Computed values

the gas-phase protolysis Ni(CH2CHCH2)2 + HI → Ni(CH2CHCH2)I + CH3CHCH2; PW6B95-D3(BJ)//ωB97X-D3(BJ) (remark: the same calculation in ωB97M-V missed its lab check on activation energies); enthalpy of activation at 298 K (singlet pathway, from separated reactants) 11.5 kJ mol⁻¹
diamond cubic Si in Fd-3m, Au on Si's site next to N on Si's site, net spin 1 μB at charge +1 and 2 μB at charge 0; DD-r2SCAN (remark: the spin is unsure; such values missed their lab check); photon energy of vertical emission on electron capture at charge +1, if radiative 0.87 eV; vertical photoionization energy for electron emission from charge state 0 1.08 eV; vertical emission energy for radiative hole capture at charge state 0 0.07 eV; vertical photoionisation energy for hole release from charge state +1 0.28 eV